First-principles data

the reaction HCOOH* → COOH* + H* on Ir(211) precovered with 12.8 F per nm² (1.09 nm² cell) was studied in rev-vdW-DF2 (remark: not checked against measurements), where its reaction energy (each species adsorbed separately) equals -0.03 eV.